| formula | space group | method | remark | result | measured |
|---|---|---|---|---|---|
| Co5MnPdFe2 | #8 | DFT (PBEsol) | doubtful | calculated density 9.496 g/cc; average nearest-neighbor distance ⟨dNN⟩ 2.437 angstrom; unit-cell parameter a 7.880 angstrom; b-axis lattice constant 3.532 angstrom; unit-cell parameter c 7.512 angstrom; interaxial angle β in the conventional cell 108.3 degrees | - |
| Sn3AlCu12 | #187 | r2SCAN meta-GGA | - | calculated density 8.756 g/cc; average nearest-neighbor distance ⟨dNN⟩ 2.584 angstrom; unit-cell parameter a 5.413 angstrom; unit-cell parameter c 8.564 angstrom; avg. distance from Sn to its 12 NNs 2.711 angstrom; avg. distance from Al to its 12 NNs 2.667 angstrom | - |
| CrW8 | #139 | r2SCAN meta-GGA | - | calculated density 18.16 g/cc; average nearest-neighbor distance ⟨dNN⟩ 2.696 angstrom; unit-cell parameter a 9.409 angstrom; unit-cell parameter c 3.145 angstrom; avg. distance from W to its 8 NNs 2.723 angstrom | - |
| Cu5NiCo | #15 | DFT (PBEsol) | - | calculated density 9.357 g/cc; average nearest-neighbor distance ⟨dNN⟩ 2.477 angstrom; unit-cell parameter a 4.339 angstrom; b-axis lattice constant 17.50 angstrom; unit-cell parameter c 4.340 angstrom; interaxial angle β in the conventional cell 110.3 degrees | - |
| In4AgCuAu | #1 | r2SCAN meta-GGA | - | calculated density 9.234 g/cc; average nearest-neighbor distance ⟨dNN⟩ 2.780 angstrom; avg. distance from Ag to its 10 NNs 2.851 angstrom; avg. distance from Cu to its 10 NNs 2.831 angstrom | - |
| NiO | #139 | r²SCAN+rVV10 | - | calculated density 6.807 g/cc; average nearest-neighbor distance ⟨dNN⟩ 2.088 angstrom; avg. distance from Ni to its 3 NNs 2.088 angstrom | NiO (Fm-3m): density = 6.81 g/cm³ |
| ordered Li0.5Na0.5PbBr3 | #146 | HSE06 hybrid DFT | - | calculated density 4.772 g/cc; average nearest-neighbor distance ⟨dNN⟩ 2.855 angstrom; unit-cell parameter a 7.463 angstrom; unit-cell parameter c 19.99 angstrom; avg. distance from Br to its 4 NNs 2.973 angstrom | - |
| Ba2SrNb2O8 | R-3m | r2SCAN meta-GGA | - | calculated density 5.083 g/cc; average nearest-neighbor distance ⟨dNN⟩ 2.008 angstrom; unit-cell parameter a 6.030 angstrom; unit-cell parameter c 21.04 angstrom; avg. distance from Ba to its 4 NNs 2.658 angstrom; avg. distance from Sr to its 4 NNs 2.679 angstrom | - |
| VNb3O10 | #6 | HSE06+D3 | - | calculated density 4.362 g/cc; average nearest-neighbor distance ⟨dNN⟩ 1.796 angstrom; unit-cell parameter a 3.965 angstrom; b-axis lattice constant 3.742 angstrom; unit-cell parameter c 12.56 angstrom; interaxial angle β in the conventional cell 90.08 degrees | - |
| Nb2CrMo3 | R-3m | r2SCAN meta-GGA | - | calculated density 8.938 g/cc; average nearest-neighbor distance ⟨dNN⟩ 2.695 angstrom; unit-cell parameter a 5.232 angstrom; unit-cell parameter c 12.36 angstrom; avg. distance from Cr to its 6 NNs 2.554 angstrom; avg. distance from Mo to its 6 NNs 2.595 angstrom | - |
| HfSrO3 | #63 | HSE06 hybrid DFT | - | calculated density 4.989 g/cc; average nearest-neighbor distance ⟨dNN⟩ 2.036 angstrom; unit-cell parameter a 5.923 angstrom; b-axis lattice constant 12.34 angstrom; unit-cell parameter c 5.720 angstrom; avg. distance from Sr to its 5 NNs 2.486 angstrom | HfSrO3 (orthorhombic perovskite, Pnma): density = 7.6 g/cm³ |
| ordered AgGaSe1.75S0.25 | #1 | HSE06 hybrid DFT | - | calculated density 5.426 g/cc; average nearest-neighbor distance ⟨dNN⟩ 2.441 angstrom; unit-cell parameter a 6.750 angstrom; b-axis lattice constant 6.999 angstrom; unit-cell parameter c 8.390 angstrom; avg. distance from S to its 4 NNs 2.438 angstrom | - |